We ran DFT-r2SCAN on trigonal CrMgRb2H6 (P-3m1) (remark: doubtful: two programs disagree under PBEsol) and found that its largest spin moment on one atom is 1.571 μB.

We ran DFT (LDA) on SrPd2Ge2 (I4/mmm) and found that its computed band gap is 0.00 eV. Experimentally, it has a band gap of 0 eV (ThCr2Si2 type, a metal, no gap).

We ran DFT-r2SCAN on neutral antisite In on the Bi sublattice in tetragonal Bi2SnIn9 (P4/mmm) (24-atom cell) (remark: doubtful: the cells may differ in a second way, such as a distortion that only some of them made, so their differences needn't come from the stated change) and found that its density of states within about 0.4 eV of the Fermi level is 0.445 states/eV per atom.

When substitutional Hf on the Cu site in stannite SnHgCu2Se4 (1 in 8) is calculated with DFT-HSE06 (remark: doubtful: it includes the strain energy of another functional's geometry), the substitution energy is 0.35 eV.

We ran sX-LDA on substitutional Rh on the Sb site (site 1 of 2) in hexagonal GST147 (P-3m1) (1 in 12) and found that its computed widest gap near the Fermi level is 0.407 eV and its computed gap between filled and empty levels is 0.407 eV. When GeSb4Te7 (amorphous) is measured, the optical gap is 0.5 eV (film, optical transmission).

We ran r2SCAN+SOC on tetragonal Hf2CN(110) surface (P4/nmm) (4.6 Å film) and found that its work function is 2.56 eV.

We ran DFT-r2SCAN on a neutral vacancy on the Ba sublattice (14-fold site) in tetragonal Ba2Ca2PBiO (I4mm) (35-atom cell) and found that its mean outward shift of the defect site's first shell of neighbours is 0.311 Å and its largest shift of a host atom is 0.370 Å.

We ran r2SCAN+SOC on monoclinic Pd7Ti3(100) surface (C2/m) (6.9 Å film) and found that its work function is 3.58 eV.

We ran DFT-r2SCAN on a neutral vacancy on the La sublattice (next to 2 Ag and 10 Si) in orthorhombic AgLa2Si3 (Fmmm) (24-atom cell) and found that its mean outward shift of the defect site's first shell of neighbours is -0.003 Å and its largest shift of a host atom is 0.077 Å.

When the (010) surface of NaO2Br (P21/c) (11.3 Å film) is calculated with DFT-HSE06, the computed smallest direct gap is 3.724 eV.

We ran DFT-HSE06 on a neutral interstitial O atom in monoclinic Fe8Ta3Mg (Cm) (36-atom cell) and found that its net spin moment of the cell is 52.16 μB and its largest spin moment on one atom is 2.929 μB.

When tetragonal Ni3Pt(100) surface (I4/mmm) (9.0 Å film) is calculated with DFT-r2SCAN, the work function is 5.08 eV.

When neutral antisite Pt on the Si sublattice (5-fold site) in tetragonal GaPt4Ca2Si3 (P-4m2) (40-atom cell) is calculated with N12, the density of states within about 0.4 eV of the Fermi level is 0.491 states/eV per atom.

When monoclinic IrY2Si2(010) surface (C2/m) (8.3 Å film) is calculated with DFT-PBEsol, the surface energy is 1.86 J/m2.

We ran HSEsol on substitutional Ag on the Mn site in orthorhombic Al6Mn (Cmcm) (1 in 6) and found that its density of states within about 0.4 eV of the Fermi level is 0.233 states/eV per atom.

We ran r2SCAN+SOC on tetragonal Al5CuTa2 (P4/mmm) and found that its density of states within about 0.4 eV of the Fermi level is 0.486 states/eV per atom.

When substitutional Ca on the Y site in rhombohedral CuY2Mg3 (R-3m) (1 in 8) is calculated with SG4, the density of states within about 0.4 eV of the Fermi level is 0.891 states/eV per atom.

When tetragonal PtPdGe (P4/nmm) is calculated with PET-OMAD-S (machine-learned potential), the volume is 15.5 Å³/atom.

When the (110) surface of Ti2MoAl (P4/mmm) (13.7 Å film) is calculated with rev-vdW-DF2, the work function is 4.75 eV.

We ran DFT-r2SCAN on Bi substituting for Te in BeZn3Te4 (I-42m) (1 in 16) and found that its substitution energy is 2.10 eV.

We ran DFT-r2SCAN on the (010) surface of Ti2Ta2Zn (Fmmm) (4.3 Å film) and found that its density of states within about 0.2 eV of the Fermi level is 1.393 states/eV per atom.

We ran DFT-PBEsol on substitutional Fe on the Mn site in orthorhombic HMnOCl (Cmc2_1) (1 in 8) and found that its substitution energy is 1.19 eV.

We ran DFT-r2SCAN on tetragonal Cu3La2Ca (P4/mmm) and found that its lattice constant a is 3.597 Å and its lattice constant c is 10.94 Å.

We ran rev-vdW-DF2 on substitutional Si on the Sb site in hexagonal RuZr5Sb3 (P6_3/mcm) (1 in 12) and found that its density of states within about 0.4 eV of the Fermi level is 0.694 states/eV per atom.

When a neutral Ge vacancy (next to 6 Zr) in HfZrCGe (P-6m2) (32-atom cell, from the pure elements) is calculated with TM (remark: doubtful: it includes the strain energy of another functional's geometry), the defect formation energy is 2.72 eV.

We ran DFT-PBEsol on a slab model of the (10-10) surface of NiCoGe (about 11 Å thick (on the ordered crystal's own axes), with Ru for the outermost Co) and found that its mean distance to the nearest neighbour is 2.383 Å, its height between the outermost atoms is 9.956 Å and its distance from a replaced site to the nearest atom of the rest of the film is 2.443 Å.

When monoclinic AlGa3InSb5 (Cm) is calculated with DFT-r2SCAN, the mean electron mass is 0.03 m_e.

We ran DFT-PBEsol on cubic CuAgYLa(110) surface (F-43m) (7.6 Å film) and found that its surface energy is 0.99 J/m2.

We ran r2SCAN+D3(BJ) on a sheet of Zr3VS8 (R-3m) (2 layers) and found that its density of states within about 0.2 eV of the Fermi level is 0.284 states/eV per atom, its spin polarisation near the Fermi level is 99.15 % and its largest spin moment on one atom is 1.151 μB.

When B substituting for Ge in orthorhombic CuGeO3 (Pmma) (1 in 8) is calculated with MACE-MPA-0+D3(BJ) (machine-learned potential) (remark: not the ground state), the substitution energy is -0.87 eV.

When tetragonal Al4Ir5W (P4/mmm) is calculated with DFT-HSE06, the density of states within about 0.2 eV of the Fermi level is 0.127 states/eV per atom.

When tetragonal Cu4PdPt4 (I4/mmm) is calculated with PET-OMAD-S (machine-learned potential), the energy of formation is -0.10 eV/atom.